We ran CCSD(T)//ωB97X-D3(BJ) on the gas-phase dissociative electron attachment e⁻ + pyridazine → C4H3N2 (SMILES [c]1ccnnc1) + H⁻ (remark: not checked against measurements) and found that its thermochemical reaction threshold ΔE(0 K) is 4.03 eV. We ran ωB97M-V//ωB97X-D3(BJ) on the gas-phase dissociation Rh(allyl)(CO)3⁻ (rearranged) → Rh(allyl)(CO)2⁻ + CO (remark: not checked against measurements) and found that its dissociation energy at 0 K is 0.57 eV. When the Cu(111)/Si-terminated 3C-SiC(111) coincidence interface containing Ni (one solute per 0.72 nm² of interface, lattice-matched at 13:9 surface cells with a 13.9° twist, mismatch strain of -1.4% and -1.4% taken up by SiC) is calculated with r²SCAN (remark: this method missed its lab check; an idealized interface, with no sites tried inside the SiC; the conductor would break within itself first), the Rice-Wang embrittlement energy per solute atom, signed negative for embrittlers and positive for cohesion enhancers, solute ending up on the Cu fracture surface is 0.21 eV and the W$_{sep}$(segregated) − W$_{sep}$(clean), solute on the Cu free surface is 0.05 J m⁻². We ran PBEsol ΔSCF on r2SCAN+rVV10 geometries on a surface O atom (bonded to 2 Hf; 0.3 Å below the surface's top heavy atom; one of 8 alike) of clean monoclinic HfO$_2$(001) slab (remark: its lab check passed, but had no case like this; the surface is metastable, as it has a lower form) and found that its O 1s binding energy (referenced to the vacuum level, calibrated to one measured line) is 535.28 eV and its O 1s binding energy shift relative to the substrate peak is -0.90 eV. We ran RPBE//rev-vdW-DF2 on *(CH$_3$)$_3$CNH$_2$ → *(CH$_3$)$_3$CNH + *H over Mo(321) (remark: not checked against measurements) and found that its reaction energy at infinite separation of the adsorbed species is -1.19 eV. When the gas-phase dissociative ionization e⁻ + 4-CF3C6H4NH2 → C7H6F2N (SMILES Nc1ccc([C](F)F)cc1) + F⁺ + 2 e⁻ (parent molecule: 4-(trifluoromethyl)aniline) is calculated with r2SCAN-D4//ωB97X-D3(BJ), the thermochemical reaction threshold ΔE(0 K) is 22.44 eV. When RuScSi in Pnma, #62 is calculated with LAK (remark: not checked against measurements), the ballistic-limit conductance per cross-sectional area, current crossing the (111) plane is 0.601 ×10¹⁵ S/m² and the mean ballistic G/A, averaged over all planes is 0.549 ×10¹⁵ S/m². When N occupying the oxygen site in amorphous 2:3:1 In-Ga-Zn oxide (E$_F$ at the conduction band edge, referenced to half the total energies of N$_2$ and O$_2$) is calculated with r²SCAN (remark: a learned potential made the glass; not checked against measurements, and a related check on crystals missed), the standard deviation of the formation energy over sites, charge state +1 is 0.45 eV and the standard deviation of the formation energy over sites, charge state -1 is 0.17 eV. We ran HSE06 on r2SCAN geometries on a Zn atom (with a share of the trapped electrons; neighbours O at 2.00, 2.03 and 2.10 Å; nearest metal Zn at 2.52 Å; 2.41 Å from the defect) at interstitial H (charge -1; as a hydroxyl; nearest metals Zn at 2.2 Å, Zn at 2.4 Å, Zn at 2.4 Å, Zn at 2.4 Å and Zn at 2.4 Å) in amorphous indium zinc oxide with an atomic In:Zn ratio of 1:3 (remark: such values missed their lab check; a learned potential made the glass; it may ionize in a larger cell; metals trap two of the electrons, and in HSE06 such forms are almost never as stable as charge +1) and found that its C_Q(⁶⁷Zn) is -15.6 MHz and its quadrupole asymmetry parameter η is 0.82. When a substrate-free Hf$_{0.5}$Zr$_{0.5}$O$_2$ film 2 cation layers thick, cut parallel to the (001) plane of the tetragonal P42/nmc crystal (indexing cell: 3.6 × 3.6 × 5.2 Å, cation order: alternating Hf/Zr planes, H$_2$O coverage: 2 per 26 Å² cell on each face) is calculated with one-shot HSE06 on r2SCAN+rVV10 orbitals and geometries (remark: the same calculation in r2SCAN+rVV10 missed its lab check; the film left that phase as it relaxed, and what it became depends on the search; the bare film was held to its symmetry), the ΔE per adsorbed H$_2$O with respect to the clean film (negative when adsorption is favored) is -1.000 eV. When gaseous Zr(NMe2)4(OH2) is calculated with PBE0-D3(BJ), the molecular dipole moment is 1.40 D, the ε$_{HOMO}$ is -5.54 eV, the calculated HOMO-LUMO energy gap is 5.11 eV, the ZPE is 917.2 kJ mol⁻¹, the S⦵(298 K) is 672 J/(mol K) and the harmonic ν̃ of the most intense IR band is 2956 cm^-1. We ran rev-vdW-DF2 on the reaction MoO2(HBr)(NH)* → MoO2(NH)* + HBr* on Mo/N-terminated β-Mo2N(001) (remark: this method missed its lab check; only an estimate, as no saddle converged) and found that its forward activation barrier from the adsorbed reactant is 0.55 eV. When the gas-phase reaction TiCpH3 → TiCpH2 + H is calculated with a collision-limit estimate on ωB97M-V//PBE0-D3(BJ) (remark: not checked against measurements), the log10 of an upper bound on the high-pressure rate constant in s⁻¹ at 200 °C is -7.1, the log10 of an upper bound on the high-pressure rate constant in s⁻¹ at 300 °C is -2.7 and the log10 of an upper bound on the high-pressure rate constant in s⁻¹ at 400 °C is 0.4. When an isolated Ag atom on pristine Pnma-NiSi(010) (b < a, c) is calculated with rev-vdW-DF2 (remark: the same calculation in r2SCAN+rVV10 missed its lab check on metal adatoms; the thin slab distorts; the surface is metastable, as it has a lower form), the E$_{ads}$ (vs. isolated atom, negative = bound) is -2.784 eV. We ran rev-vdW-DF2 on interstitial O in the Cu(111) subsurface (most stable subsurface site at depths of 2.15 to 4.3 Å, 2.0 O per nm²) and found that its lowest of the three vibrational frequencies of O (host atoms fixed) is 378 cm^-1, its wavenumber ν̃ of the second highest of three localised oxygen vibrations in a static lattice is 382 cm^-1 and its highest of three vibrational eigenfrequencies with only the O atom free to move is 398 cm^-1. When surface-bound MoCl on (10$\bar{1}$1)-oriented hexagonal MoSi$_2$ with silicon termination is calculated with rev-vdW-DF2, the adsorbate net charge from Bader charge analysis is -0.10 e, the Δφ on adsorption at 1.07 nm² per adsorbate is 0.19 eV and the upper end of the adsorbate's harmonic vibrational spectrum is 399 cm^-1. When SiHCl3 adsorbed on Co(0001) is calculated with rev-vdW-DF2 (remark: this method missed its lab check; some starts fell apart, so it may be short-lived), the E$_{ads}$ (negative if bound) is -0.41 eV and the formation energy E$_f$ with respect to gaseous HCl, SiH$_4$ and H$_2$ is -2.83 eV. We ran ωB97M-V/SMD//B3LYP-D4 with 12 explicit outer waters on [Ru(NH$_3$)$_2$(OH)(H$_2$O)$_3$]+ in aqueous media (singlet octahedral complex) and found that its Σq_IAO(outer H2O) is 0.05 e. We ran r²SCAN on a pair made of interstitial H and a C-for-B substitution (H$_{\mathrm{i}}$–C$_{\mathrm{B}}$) in BN in F$\bar{4}$3m, #216 (charge +1, C3v symmetry, local vibrational mode: the only one, mainly a stretch of N-H) (remark: rough, as the stretch pulls hard on its neighbours) and found that its H→D isotope shift of the defect's harmonic vibrational frequency is -728.1 cm^-1, its ν(H)/ν(D) (harmonic, H → D at the defect) is 1.375 and its Δω$_{harm}$ (¹⁴N → ¹⁵N at an N site 1.05 Å from the defect H) is -3.2 cm^-1. We ran HSE on a pair made of interstitial H and a P-for-N substitution (H$_{\mathrm{i}}$–P$_{\mathrm{N}}$) in wurtzite GaN in P6$_3$mc, #186 (charge 0, spin 1/2, about Cs symmetry, nucleus: Ga with 3 N at 1.93 to 1.94 Å and 1 P at 2.27 Å, 3.95 Å from the atom with the most spin) (remark: this charge is never the stable one; the isotropic part lacks core polarization) and found that its isotropic hf interaction constant a of ⁶⁹Ga is 671 MHz and its ⁶⁹Ga anisotropic hyperfine parameter b (A∥ = a + 2b) is 47.9 MHz. When CHCCHCHC adsorbed at the Al-terminated γ-TiAl(110) surface is calculated with r2SCAN+rVV10//rev-vdW-DF2 (remark: the same calculation in rev-vdW-DF2 missed its lab check; the slab's lower magnetic state isn't used), the formation energy referenced to gas-phase CH$_4$ and H$_2$ is 5.87 eV. When F on O's site in amorphous In-Ga-Zn oxide (In:Ga:Zn = 4:1:1) (at an O site originally bonded to Zn at 2.02 Å, In at 2.16 Å, In at 2.16 Å, In at 2.39 Å, Fermi level at the conduction band minimum, against ½F2 and ½O2) is calculated with HSE (remark: a learned potential made the glass; not checked against measurements; one site in one model), the E$_f$ (q = +1) is -1.34 eV. We ran r2SCAN with semicore states on a Ga atom (bonded to 5 O at 1.88 to 1.99 Å) in amorphous gallium zinc oxide with an atomic Ga:Zn ratio of 5:1 (melt-quench model no. 1, without defects) (remark: such values missed their lab check; a learned potential made the glass) and found that its C_Q (e²qQ/h) of ⁷¹Ga is 13.7 MHz. When the ligand redistribution Si(OCH$_3$)$_4$(g) + AlH$_3$(g) → SiH(OCH$_3$)$_3$(g) + AlH$_2$(CH$_3$O)(g) is calculated with PBE0-D3(BJ)//ωB97X-D3(BJ) (remark: not checked against measurements), the ΔH$_r$(T = 298 K) is -17.0 kJ mol⁻¹. We ran ωB97M-V//ωB97X-D3(BJ) on the gas-phase dissociative electron attachment e⁻ + ZrF(NMe2)2 → ZrF(NMe2) + NMe2⁻ (remark: not checked against measurements; a ground state's spin is unsure) and found that its thermochemical reaction threshold ΔE(0 K) is 3.60 eV. We ran r2SCAN-D4//ωB97X-D3(BJ) on the gas-phase reaction e + GeH(SiH$_3$) → SiH$_3$⁺ + GeH + 2e (remark: not checked against measurements) and found that its thermochemical reaction threshold ΔE(0 K) is 10.65 eV. We ran TASK on interstitial hydrogen close to the interface of SiO$_2$ with the (001) face of silicon (model 2) (Δz = 1.9 Å into Si from interface 2, 2 Si bonded in the +1 state, 1 Si in the -1 state) (remark: one site in one model; the same calculation in HSE06 missed its lab check) and found that its +1/0 CTL with respect to the VBM of Si is 0.34 eV and its 0/-1 CTL with respect to the VBM of Si is 0.55 eV. We ran LAK on r2SCAN geometries on an In atom (with a share of the trapped electrons; neighbours O at 2.04, 2.18 and 2.31 Å; nearest metal In at 2.71 Å; 3.06 Å from the defect) at interstitial H (charge -1; as a hydroxyl; nearest metals Zn at 2.2 Å, In at 2.6 Å, Zn at 2.9 Å, In at 3.1 Å and In at 3.1 Å) in amorphous indium zinc oxide with an atomic In:Zn ratio of 2:1 (remark: such values missed their lab check, which had only other elements; a learned potential made the glass; the structure isn't a minimum in HSE06; it may ionize in a larger cell; metals trap two of the electrons, and in HSE06 such forms are almost never as stable as charge +1; includes a lasting rearrangement of the glass) and found that its C_Q(¹¹⁵In) is -442 MHz and its quadrupole asymmetry parameter η is 0.63. We ran r2SCAN+rVV10 on the reaction GeCl2(g) + H* → GeHCl2* (insertion in a surface bond) at a surface Si atom on H/Si(110) (lateral cell area of 1.25 nm²) (remark: not checked against measurements) and found that its adsorption energy before reaction (negative if bound) is -0.52 eV and its reaction energy relative to the separated reactants is -0.94 eV. We ran r2SCAN on r2SCAN+rVV10 geometries on an F atom (bonded to Si; F-Si 1.69 Å; one of 3 alike) of intact adsorbed SiF4 on a-Al$_2$O$_3$ (7.2 OH/nm²) (adsorbed at an areal density of 0.90/nm²) (remark: one small patch, and a learned potential made the glass; the surface is metastable, as it has a lower form; a bond of the surface opens) and found that its Bader atomic charge q(F) in the electronic ground state is -0.87 e, its Q$_{Bader}$ of F (final state, incl. core-hole charge) is -0.06 e, its Bader electron gain ΔN of the adsorbate in response to core ionization (overestimates the transferred charge) is 0.12 and its max–min spread in initial-state F 1s chemical shifts among like atoms is 0.43 eV. When interstitial H in an W(110)-electroded amorphous HfO$_2$ stack with an areal O excess of 6.2 nm⁻² (3.8 Å deep in the electrode from interface 1, areal density 8.8×10¹³ cm⁻²) is calculated with LAK (remark: one site in one model; not checked against measurements), the formation energy with E$_F$ at the electrode Fermi level, relative to H$_2$ molecules is 0.94 eV. When SiCl$_4$* on mixed Ru/Si-terminated RuSi(110) (CsCl structure) is calculated with detailed balance with unit sticking on r2SCAN+rVV10//rev-vdW-DF2 (remark: the same calculation in rev-vdW-DF2 missed its lab check on binding energies), the log10(k$_{des}$/s⁻¹) at 200 °C is 10.7, the log10(k$_{des}$/s⁻¹) at 300 °C is 11.4 and the log10(k$_{des}$/s⁻¹) at 400 °C is 11.9.